## KAu2SbSe4 in I-42m, on the lattice of KAg2SbSe4
PBEsol results
density of states within about 0.2 eV of the Fermi level: 0.359 states/eV per atom

## Sn4CdTe5 in I4, on the lattice of Sn4GeTe5
PET-OMat-S (machine-learned potential) results
remark: without LO-TO splitting
top optical phonon: 103 cm-1